## BN [F-43m, #216], Cr(B) defect, charge +1, spin 1, about Td symmetry, nucleus: N with 3 B at 1.56 Å and 1 Cr at 1.77 Å, 1.77 Å from the atom with the most spin, mean of 4 alike
r2SCAN on HSE06 geometries results
remark: in a test radical the isotropic part was over 25% off the all-electron value
¹⁴N isotropic hyperfine coupling constant: -3.39 MHz
¹⁴N dipolar HFCC A_dip (A∥ = A_iso + 2A_dip): -0.89 MHz

## wurtzite AlN [P63mc, #186], nearest-neighbor S(N)–Li(Al) pair, charge +2, spin 3/2, about C3v symmetry, nucleus: N with 4 Al at 1.87 to 1.90 Å, 2.91 Å from the atom with the most spin, mean of 6 alike
r2SCAN on HSE06 geometries results
remark: the ground state is unsure; in a test radical the isotropic part was over 25% off the all-electron value
¹⁴N isotropic hyperfine coupling constant: 1.05 MHz
¹⁴N dipolar HFCC A_dip (A∥ = A_iso + 2A_dip): 0.83 MHz

## β-Si3N4 [P63/m], interstitial Ag, charge 0, spin 1/2, about C3h symmetry, nucleus: N with 3 Si at 1.73 to 1.74 Å, 5.42 Å from the atom with the most spin, mean of 6 alike
r2SCAN on HSE06 geometries results
remark: in a test radical the isotropic part was over 25% off the all-electron value
¹⁴N isotropic hyperfine coupling constant: 1.94 MHz
¹⁴N dipolar HFCC A_dip (A∥ = A_iso + 2A_dip): 0.10 MHz